Simulation summary

Crystal; Case; Functional; Remark; Result
clean α-Al2O3(1-102) surface; recoil ejection of O from the surface, T = 0 K, cell area A = 1.22 nm², E_recoil = 13.66 eV, outward and ⊥ surface, O bound to 4 substrate Al atoms, height −0.92 Å relative to the topmost atom, single trajectory; r2SCAN molecular dynamics; -; "potential energy gained by the system at time 42.47 fs 10.21 eV; potential energy gained by the system at time 54.51 fs 11.43 eV; potential energy gained by the system at time 67 fs 11.84 eV; potential energy gained by the system at time 84.7 fs 12.28 eV; potential energy gained by the system at time 105.7 fs 12.14 eV"
rearranged form of amorphous InGaZnO4 with OH; recoil ejection of Zn from the surface, kick along the outward normal to the Zn atom, which has 4 Zn-O bonds to the surface and lies 1.66 Å below the highest atom, 1.16 nm² cell at 0 K, one trajectory after a recoil of 14.99 eV; r2SCAN molecular dynamics; a learned potential made the glass; "potential energy gained by the system at time 70.69 fs 8.06 eV; potential energy gained by the system at time 90.19 fs 9.31 eV; potential energy gained by the system at time 111.19 fs 9.25 eV; potential energy gained by the system at time 154.89 fs 8.59 eV"
(0001) surface of α-quartz SiO2 bearing 9.7 geminal silanols per nm², with 4.2 HCl per nm² added; recoil ejection of Cl from the surface, kick along the outward normal to the Cl atom, which has no covalent bonds to the surface and lies 1.03 Å below the highest atom, 1.44 nm² cell at 0 K, one trajectory after a recoil of 2.07 eV; r2SCAN molecular dynamics; may be off, as the trajectory didn't conserve energy well; "potential energy gained by the system at time 155.8 fs 1.13 eV; potential energy gained by the system at time 193.09 fs 1.15 eV; potential energy gained by the system at time 243.39 fs 1.27 eV; potential energy gained by the system at time 294.81 fs 1.30 eV; potential energy gained by the system at time 342.34 fs 1.34 eV; potential energy gained by the system at time 394.16 fs 1.42 eV"
Si0.5Ge0.5(100)-(2×1):H surface with one H bonded to each dimer atom; one impact of a neutral 25 eV Ar atom, at normal incidence onto a 0 K slab, aimed 0.1 Å from the highest Si, flight line 0.50 Å from H (1.4 Å above the top) and 0.10 Å from Si (at the top), depth below the top host atom, heights above it negative; r2SCAN molecular dynamics; one trajectory, not a mean; "potential energy gained by the system at time 1.2 fs 0.00 eV; potential energy gained by the system at time 7.1 fs 0.12 eV; potential energy gained by the system at time 13.1 fs 0.96 eV; potential energy gained by the system at time 18.9 fs 2.59 eV; potential energy gained by the system at time 25.5 fs 5.05 eV; potential energy gained by the system at time 32.5 fs 11.46 eV"